KCu$_{3}$S$_{2}$ [C2/m] / r2SCAN meta-GGA / E(VB) − E(VB−1) 0.04 eV
C6H14N2 [P21/c] / r2SCAN+rVV10 / formation energy from the elements -0.13 eV per atom
BaCuSb$_{3}$ [Cmcm] / r2SCAN+rVV10 / Ba-site V$_{zz}$ -5.70 ×10²¹ V/m² / η$_{Q}$(Ba) 0.24 / abs(C$_{Q}$) for Ba 32.5 MHz / highest NQR transition frequency for Ba 16.4 MHz / Cu-site V$_{zz}$ -1.54 ×10²¹ V/m² / η$_{Q}$(Cu) 0.25
La3Au2In9 [Immm] / r2SCAN meta-GGA / imaginary part of the interband dielectric function at 3 eV 16 / imaginary part of the interband dielectric function at 5 eV 6.1
rubidium metaborate (RbBO$_{2}$) [R-3c] / r2SCAN meta-GGA / m$_{e}$* (DOS) 0.55 m_e / conduction band effective density of states N$_{c}$ at 300 K 1e+19 per cm³ / energy difference between the first and second conduction bands 2.19 eV / effective mass of holes 9.1 m_e / effective hole mass for density of states calculations 7.5 m_e / valence band effective density of states N$_{v}$ at 300 K 5.2e+20 per cm³
ScRh$_{4}$CuIn$_{2}$ [P4/mmm] / r2SCAN meta-GGA / intraband plasma frequency 3.72 eV / v$_{F}$,rms 4.53 ×10⁵ m/s / bulk resistivity × electron mean free path 17.3 ×10⁻¹⁶ Ω m² / ħω_p,min 3.17 eV / Drude plasma energy (maximum over directions) 3.96 eV / product of resistivity and electron mean free path along the most favourable axis 15.6 ×10⁻¹⁶ Ω m²
AcHSe [P6$_{3}$/mmc] / r2SCAN shifted to the HSE06 gap / energy at which direct absorption first reaches 1 per micrometre 3.82 eV / theoretical E$_{onset}$ − E$_{g}$ 0.55 eV / energy at which direct absorption first reaches 10 per micrometre 4.06 eV / absorption coefficient at 589 nm from direct transitions 0.00 per μm / photovoltaic efficiency limit of a 0.5 μm film from direct optical transitions 0.6 %
zirconium digermanide (ZrGe$_{2}$) [Fddd] / r2SCAN meta-GGA / abs(C$_{Q}$) for Ge 56.9 MHz / highest NQR transition frequency for Ge 9.35 MHz
La$_{3}$MnAl$_{3}$Ge$_{2}$ [P-62m] / r2SCAN meta-GGA / intraband plasma frequency 1.75 eV / v$_{F}$,rms 2.47 ×10⁵ m/s / bulk resistivity × electron mean free path 42.6 ×10⁻¹⁶ Ω m² / ħω_p,min 1.70 eV / Drude plasma energy (maximum over directions) 1.86 eV / product of resistivity and electron mean free path along the most favourable axis 38.8 ×10⁻¹⁶ Ω m²
Rb$_{2}$LiRuF$_{6}$ [Fm-3m], 99Ru nuclear gamma resonance (NGR) spectrum / r2SCAN meta-GGA / δ$_{IS}$ (Ru, rel. to Ru metal) -0.77 mm/s / e²qQ for Ru -1.82 mm/s / Ru-site V$_{zz}$ -23.4 ×10²¹ V/m² / η$_{Q}$(Ru) 0.00
AgNbSe2 [P63/mmc] / r2SCAN meta-GGA (remark: metallic, and in good metals electrons carry most of the heat) / B/G ratio 3.05 / longitudinal sound velocity 4.10 km s⁻¹ / transverse speed of sound 1.96 km s⁻¹ / average speed of sound 2.20 km s⁻¹ / characteristic Debye temperature Θ 235 K / κ$_{min}$ 0.57 W/m·K
Sr6V9O2S22 [P-1] / r2SCAN meta-GGA / elastic modulus c$_{44}$ 15.1 GPa / elastic modulus c$_{55}$ 34.5 GPa / elastic modulus c$_{66}$ 10.7 GPa / elastic modulus c$_{14}$ 0.2 GPa / elastic modulus c$_{15}$ 0.7 GPa / elastic modulus c$_{16}$ -1.2 GPa
alpha-V$_{3}$S / r2SCAN meta-GGA / S-site V$_{zz}$ 1.54 ×10²¹ V/m² / η$_{Q}$(S) 0.46 / abs(C$_{Q}$) for S 2.59 MHz / highest NQR transition frequency for S 1.34 MHz
Cs$_{2}$KUSe$_{4}$ [P2/m] / r2SCAN+rVV10 / electron band mass 7.80 m_e
BaAu2Al2 [I4/mmm] / r2SCAN meta-GGA / bare intraband plasma frequency ħω_p 5.45 eV / minimum Drude plasma frequency over polarization directions 4.79 eV / lowest-energy plasmon 9.36 eV / −ε′/ε″ (633 nm) 0.87 / solar-weighted absorptance of an optically thick sample 30 % / daylight transmission at 10 nm thickness 37 %
HfMnZn4 [F-43m] / r2SCAN meta-GGA / maximum integrated spin magnetization within an atomic sphere 3.50 μ_B
Ta$_{4}$W$_{5}$Mo$_{4}$ [C2/m] / r2SCAN meta-GGA / resistivity–mean free path product along the worst axis 11.8 ×10⁻¹⁶ Ω m²
C$_{10}$H$_{7}$F$_{3}$N$_{2}$O$_{2}$S [P-1] / r2SCAN+rVV10 shifted to the HSE06 gap / refractive index in the long-wavelength limit 1.82 / clamped-ion dielectric permittivity ε(∞) 3.30 / index of refraction at 589 nm 1.89 / long-wavelength refractive-index anisotropy 0.503 / refractive-index anisotropy at 589 nm 0.614 / Abbe coefficient 13
ScTiCu4Zn2 [P4/mmm] / r2SCAN meta-GGA / 450 nm reflectance 38 % / 550 nm reflectance 41 % / 633 nm reflectance 48 % / 650 nm reflectance 50 %
Ho$_{3}$Cu$_{4}$Ge$_{4}$ [Immm] / r2SCAN meta-GGA / mean atoms-in-molecules (AIM) charge on Ho 1.58 e / mean atoms-in-molecules (AIM) charge on Cu -0.24 e / mean atoms-in-molecules (AIM) charge on Ge -0.94 e
TmFe4B [P6/mmm] / r2SCAN meta-GGA / bandwidth of hyperbolic dispersion 0.00 eV / mean ε2 over 800–2500 nm (interband only, no Drude term) 39
C$_{15}$H$_{14}$N$_{2}$O$_{4}$ [C2/c] / r2SCAN+rVV10 shifted to the HSE06 gap / refractive index in the long-wavelength limit 1.72 / clamped-ion dielectric permittivity ε(∞) 2.95 / index of refraction at 589 nm 1.75 / long-wavelength refractive-index anisotropy 0.155 / refractive-index anisotropy at 589 nm 0.164 / Abbe coefficient 29
C$_{19}$H$_{14}$NP [P-1] / r2SCAN+rVV10 / electron effective mass at 11° from the b axis 2.9 m_e / electron effective mass at 20° from the normal to the bc plane 15 m_e
ScCu4Al [F-43m] / r2SCAN meta-GGA / orbital-resolved DOS at E$_{F}$ for Sc 3d (eV⁻¹ per Sc atom) 0.22 / orbital-resolved DOS at E$_{F}$ for Cu 3d (eV⁻¹ per Cu atom) 0.033 / orbital-resolved DOS at E$_{F}$ for Al 3p (eV⁻¹ per Al atom) 0.22